Calculated properties

gas-phase dissociative ionization e⁻ + MnCp(CO)2(OH2) → MnCp(CO)2 + H2O⁺ + 2 e⁻ by B2GP-PLYP-D3(BJ)//ωB97X-D3(BJ) (remark: not checked against measurements; the double hybrid and the other functionals disagree; a ground state's spin is unsure; spin-contaminated) → thermochemical threshold energy at 0 K 13.73 eV
ZrSiO4 (space group I4_1/amd, tetragonal), point defect Al_Si, charge 0, spin 1/2, about Cs symmetry, nucleus: O with 1 Si at 1.63 Å and 2 Zr at 2.13 to 2.31 Å, 2.8 Å from the atom with the most spin, mean of 2 alike by r2SCAN on HSE06 geometries (remark: a lower, rearranged state exists; in a test radical the isotropic part was over 25% off the all-electron value) → isotropic ¹⁷O hyperfine coupling a -5.84 MHz, axial ¹⁷O hyperfine coupling b (A∥ = a + 2b) -6.70 MHz